Computed values

* lithium magnesium borate (LiMgBO3) [C2/c, #15]: HSE06 computed band gap Eg 6.79 eV